Simulation summary

Y5Mg24 [I-43m], (100)-oriented surface by r2SCAN → surface formation energy 0.88 J/m2